hexagonal Cs₆PbS₄ (P6₃mc) by r2SCAN => Eg (r2SCAN, no SOC) 2.12 eV
monoclinic Na₃NdPm₂Te₆ (C2/m) by r2SCAN+rVV10 => effective mass of holes in the b direction 0.47 m_e, hole mass along the a-axis 0.48 m_e, out-of-plane hole effective mass (⊥ ab) 1.5 m_e
monoclinic Cs₂CeAcS₄ (P2/m) by r2SCAN+rVV10 => 5f-projected electron count per Ac site in the occupied bands 0.4, normalized first moment of the occupied Ac 5f projected density of states about the VBM -2.64 eV, 3p-projected electron count per S site in the occupied bands 4.9, normalized first moment of the occupied S 3p projected density of states about the VBM -2.81 eV
monoclinic Na₂ZrMo₃O₁₂ (C2/c) by r2SCAN => C46 -5.9 GPa
orthorhombic Sc₂Co₅P₃ (Cmc2₁) by r2SCAN => Drude plasma frequency 1.71 eV, √⟨v_F²⟩ 1.78 ×10⁵ m/s, resistivity–mean free path product (ρλ) 32.0 ×10⁻¹⁶ Ω m², lowest plasma frequency ωp 0.77 eV, max. plasma freq. 2.34 eV, resistivity–mean free path product along the best axis 18.1 ×10⁻¹⁶ Ω m²
monoclinic NaLi₃Zr₂S₆ (C2/m) by r2SCAN => nearest-neighbour bond length d(Zr–S) 2.39 angstrom, nearest-neighbour bond length d(Li–S) 2.58 angstrom, nearest-neighbour bond length d(Na–S) 2.76 angstrom
RbTlH2Cl4 (I422) by r2SCAN+rVV10 shifted to the HSE06 gap => long-wavelength refractive index 1.79, optical permittivity ε_opt 3.21, refractive index at a wavelength of 589 nm 1.83, birefringence Δn at long wavelengths 0.088, optical birefringence at 589 nm 0.092, Abbe number 30
monoclinic Ba₃Ti₄Ta₄O₂₁ (C2/c) by r2SCAN => hole eff. mass (2° from a) 3.0 m_e, effective mass of holes in the b direction 3.1 m_e, hole effective mass at 2° from the normal to the ab plane 21 m_e
hexagonal VSe₂ (P6̄m2) by r2SCAN+rVV10 => 3d-projected electron count per V site in the occupied bands 3.8, normalized first moment of the occupied V 3d projected density of states about the VBM -2.18 eV, 4p-projected electron count per Se site in the occupied bands 4.4, normalized first moment of the occupied Se 4p projected density of states about the VBM -3.04 eV
CaH4As2O8 (P-1) by r2SCAN => electron effective mass m* along a direction tilted 14° from the reciprocal axis b* 0.51 m_e, conduction-band effective mass at 2° from the c axis 0.52 m_e, electron effective mass m* along a direction tilted 4° from the reciprocal axis a* 0.53 m_e
orthorhombic CaPtCuAl₅ (Imm2) by r2SCAN => small-sphere absorption in water over the 400–700 nm range 12 μm²/μm³, small-sphere absorption in water over the 700–1350 nm range 5.1 μm²/μm³
orthorhombic La₂RhPt₉ (Cmmm) by r2SCAN => density of electronic states at εF 0.70 per eV per atom
WMoTeSeS2 (P3m1) by r2SCAN+rVV10 => C11 200 GPa, C12 52.4 GPa, C13 11.1 GPa, C33 50.3 GPa, C44 15.8 GPa, C14 -0.1 GPa
tetragonal Hf₄Mn₃Ru (P4/mmm) by r2SCAN => total DOS at the Fermi energy calculated with SOC 0.58 per eV per atom, atomization energy per atom with SOC 5.22 eV atom⁻¹
Y3PtAl3Ge2 (P-62m) by r2SCAN => Y 4d contribution to N(EF) in states per eV per Y atom 0.61, Pt 5d contribution to N(EF) in states per eV per Pt atom 0.40, Al 3p contribution to N(EF) in states per eV per Al atom 0.32, Ge 4s contribution to N(EF) in states per eV per Ge atom 0.045, Ge 4p contribution to N(EF) in states per eV per Ge atom 0.17
langasite-type Ba₃Ga₃TaSi₂O₁₄ by r2SCAN => bulk modulus B 101 GPa
hexagonal TaVGeC (P6₃mc) by r2SCAN => 4p-projected electron count per Ge site in the occupied bands 2.8, barycentre of the filled part of the Ge 4p band referenced to the Fermi energy -3.68 eV, 2p-projected electron count per C site in the occupied bands 3.3, barycentre of the filled part of the C 2p band referenced to the Fermi energy -4.92 eV
tetragonal TiTaN₂ (P4/mmm) by r2SCAN => small-sphere absorption in water over the 400–700 nm range 34 μm²/μm³, small-sphere absorption in water over the 700–1350 nm range 0.84 μm²/μm³
LaSnSi (Cmcm) by r2SCAN => ε1 at 633 nm -1.7, optical dielectric constant (imaginary part, 633 nm) 18
lacunar spinel GaV4Se8 (F-43m) by r2SCAN => site-resolved magnetic moment (V) 1.28 μ_B
rhombohedral CaTaAs₂ (R3̄m) by r2SCAN => ε1 at 633 nm 2.7, optical dielectric constant (imaginary part, 633 nm) 6.8
ScSb (Pm-3m) by r2SCAN (remark: elastically unstable) => ρ_calc 5.84 g/cm³
orthorhombic K₂CuTaS₄ (Fddd) by r2SCAN+rVV10 => nearest-neighbour bond length d(Ta–S) 2.28 angstrom, nearest-neighbour bond length d(Cu–S) 2.33 angstrom, nearest-neighbour bond length d(K–S) 3.35 angstrom
Mg3CuZn2 (Cmcm) by r2SCAN => CIE 1976 lightness 92, color coordinate a* 1, CIELAB b* (+ yellow, − blue) -1, metric chroma C*ab 2